{"compound": "amorphous InGaZnO4 with a low mass density of 5.53 g cm⁻³", "system": "O atom (bonded to 1 In and 2 Ga; 2.66 Å from the defect) at interstitial H (charge -1; as H on metal; nearest metals In at 1.7 Å, Ga at 2.9 Å, In at 2.9 Å, Ga at 3.4 Å and Ga at 3.5 Å)", "method": "HSE06 on r2SCAN geometries", "remark": "such values missed their lab check; a learned potential made the glass; usually not the lowest form at this charge; includes a lasting rearrangement of the glass", "¹⁷O quadrupolar coupling constant C_Q [MHz]": 3.91}